(001) Li8MgNi surface [P4mm, #99]; RPBE; adsorption energy of N2 by RPBE: -0.11 eV